First-principles data

Task: estimate the DFT (LDA) result for Na2H (P-3m1).
Answer: density of states within about 0.4 eV of the Fermi level 0.193 states/eV per atom

Q: What does DFT (r2SCAN) give for a (010)-oriented CoNiSi2 surface (No. 31) (10.3-Å-thick slab)?
A: The work function is 5.03 eV.

Q: What does rev-vdW-DF2 give for a 2D sheet of PbSb2Te4 (No. 166) (1 layer thick)?
A: The energy of formation is -0.14 eV/atom.

Task: estimate the vdW-DF-cx result for NiFe (No. 187).
Answer: computed band gap 0.00 eV

Task: estimate the DFT-PBE result for a (100)-oriented ordered PtGe0.5Si0.5 surface (No. 31) (5.5-Å-thick slab).
Answer: work function 4.74 eV

Q: What does DFT-PBE give for Se substituting for P in GaInP2 (C2/m) (1 in 18)?
A: The lattice constant a is 6.577 Å, the lattice constant b is 3.780 Å, the lattice constant c is 6.608 Å, the mean distance from the doped site to its 6 nearest neighbours is 2.788 Å and the change in volume per atom is 0.943 %.

In experiments on Ag (phase not stated), the work function is 4.5 eV (approximate value, before Cs deposition).
Task: estimate the DFT-PBE result for a (0001)-oriented 4H hexagonal Ag surface (16.3-Å-thick slab).
Answer: work function 4.46 eV

Q: What does hybrid DFT (HSE06) give for LaScTaNbO8 (No. 8)?
A: The computed band gap is 4.56 eV.

Task: estimate the MACE-MPA-0 (machine-learned potential) result for a (11-20)-oriented PbHgS2 surface (No. 160) (8.2-Å-thick slab).
Answer: surface energy 0.19 J/m2

Q: What does DFT-PBEsol give for the (10-10) surface of WN (P63mc) (10.0 Å film)?
A: The mean distance to the nearest neighbour is 1.986 Å, the distance between the film's outermost nuclei is 8.696 Å and the shortest distance between two atoms is 1.953 Å.

Task: estimate the PET-OMat-S (machine-learned potential) result for a neutral native Al interstitial (Al(i)) in Al3AsSb2 (No. 156) (relative to the pure elements, supercell of 36 atoms).
Answer: defect formation energy 2.01 eV

Task: estimate the DFT-PBE result for Sc2AlN3 (No. 12) (remark: without LO-TO splitting).
Answer: top optical phonon 652 cm-1

Task: estimate the r2SCAN+D3(BJ) result for ordered ThSe1.5S1.5 (No. 6).
Answer: energy of formation -1.70 eV/atom

Q: What does revPBE give for a (10-10)-oriented CoAl surface (No. 166) (6.2-Å-thick slab) (remark: doubtful: it includes the strain energy of another functional's geometry)?
A: The surface energy is 1.57 J/m2.

Task: estimate the DFT-PBE result for a (11-20)-oriented ordered HgSe0.5Te0.5 surface (No. 160) (6.7-Å-thick slab).
Answer: ionization energy 5.05 eV

Task: estimate the rVV10 result for a neutral Te vacancy defect (Vac(Te)) (site 4 of 4) in Mo3ReTe8 (No. 25) (relative to the pure elements, supercell of 24 atoms).
Answer: defect formation energy 2.62 eV